Q: What does r2SCAN give for La2NiIn [P4/mmm]?
A: The interband imaginary permittivity ε″ at 3 eV is 11 and the interband imaginary permittivity ε″ at 5 eV is 6.7.

Q: What does r2SCAN give for Sc₆Ru₅Sb [Immm, #71]?
A: The interband imaginary permittivity ε″ at 0.5 eV is 74, the interband imaginary permittivity ε″ at 0.75 eV is 49, the interband imaginary permittivity ε″ at 1 eV is 38, the interband imaginary permittivity ε″ at 1.25 eV is 28, the interband imaginary permittivity ε″ at 1.5 eV is 21 and the interband imaginary permittivity ε″ at 2 eV is 15.

Task: estimate the r2SCAN result for TiNbVW [F4̄3m, #216].
Answer: interband imaginary permittivity ε″ at 3 eV 20 and interband imaginary permittivity ε″ at 5 eV 15

Q: What does r2SCAN give for Ca₂Pd₆B [Fm3̄m, #225]?
A: The interband imaginary permittivity ε″ at 3 eV is 13 and the interband imaginary permittivity ε″ at 5 eV is 5.6.

Task: estimate the r2SCAN result for Bi₂InS₄ [Pbam, #55].
Answer: interband imaginary permittivity ε″ at 3 eV 14 and interband imaginary permittivity ε″ at 5 eV 9.8

Q: What does r2SCAN give for ordered Sr₀.₅Ca₀.₅ [P4/nmm, #129]?
A: The interband imaginary permittivity ε″ at 3 eV is 2.1 and the interband imaginary permittivity ε″ at 5 eV is 2.1.

Task: estimate the r2SCAN result for MnPd₄In₃ [P4/mmm, #123].
Answer: interband imaginary permittivity ε″ at 3 eV 8.3 and interband imaginary permittivity ε″ at 5 eV 7.4

Q: What does r2SCAN give for La₈Al₂Ge [C2/m, #12]?
A: The interband imaginary permittivity ε″ at 3 eV is 12 and the interband imaginary permittivity ε″ at 5 eV is 5.1.

Q: What does r2SCAN give for CaPt₂InSn [P2₁/m, #11]?
A: The interband imaginary permittivity ε″ at 3 eV is 7.2 and the interband imaginary permittivity ε″ at 5 eV is 5.7.

Q: What does r2SCAN give for Sc₅Ir₄Zn [P4/mmm, #123]?
A: The interband imaginary permittivity ε″ at 0.5 eV is 51, the interband imaginary permittivity ε″ at 0.75 eV is 57, the interband imaginary permittivity ε″ at 1 eV is 73, the interband imaginary permittivity ε″ at 1.25 eV is 43, the interband imaginary permittivity ε″ at 1.5 eV is 29 and the interband imaginary permittivity ε″ at 2 eV is 13.

Task: estimate the r2SCAN result for YIn2Al [P4/mmm].
Answer: interband imaginary permittivity ε″ at 0.5 eV 23, interband imaginary permittivity ε″ at 0.75 eV 12, interband imaginary permittivity ε″ at 1 eV 17, interband imaginary permittivity ε″ at 1.25 eV 34, interband imaginary permittivity ε″ at 1.5 eV 42 and interband imaginary permittivity ε″ at 2 eV 36

Task: estimate the r²SCAN+rVV10 result for La₈P₃OS₄ [R3̄m, #166].
Answer: interband imaginary permittivity ε″ at 0.5 eV 24, interband imaginary permittivity ε″ at 0.75 eV 8.0, interband imaginary permittivity ε″ at 1 eV 3.1, interband imaginary permittivity ε″ at 1.25 eV 1.6, interband imaginary permittivity ε″ at 1.5 eV 1.2 and interband imaginary permittivity ε″ at 2 eV 1.0

Q: What does r2SCAN give for ScRhAgAu [Pmmm, #47]?
A: The interband imaginary permittivity ε″ at 3 eV is 18 and the interband imaginary permittivity ε″ at 5 eV is 5.9.

Q: What does r2SCAN give for Co3Ge7 [Im-3m]?
A: The interband imaginary permittivity ε″ at 0.5 eV is 30, the interband imaginary permittivity ε″ at 0.75 eV is 30, the interband imaginary permittivity ε″ at 1 eV is 51, the interband imaginary permittivity ε″ at 1.25 eV is 34, the interband imaginary permittivity ε″ at 1.5 eV is 26 and the interband imaginary permittivity ε″ at 2 eV is 32.

Q: What does r2SCAN give for La₃Pd₄Ge₂ [C2/m, #12]?
A: The interband imaginary permittivity ε″ at 0.5 eV is 71, the interband imaginary permittivity ε″ at 0.75 eV is 45, the interband imaginary permittivity ε″ at 1 eV is 28, the interband imaginary permittivity ε″ at 1.25 eV is 26, the interband imaginary permittivity ε″ at 1.5 eV is 25 and the interband imaginary permittivity ε″ at 2 eV is 12.

Task: estimate the r2SCAN result for Ta₂V₃Ge [P6₃/mmc, #194].
Answer: interband imaginary permittivity ε″ at 0.5 eV 90, interband imaginary permittivity ε″ at 0.75 eV 41, interband imaginary permittivity ε″ at 1 eV 36, interband imaginary permittivity ε″ at 1.25 eV 38, interband imaginary permittivity ε″ at 1.5 eV 34 and interband imaginary permittivity ε″ at 2 eV 26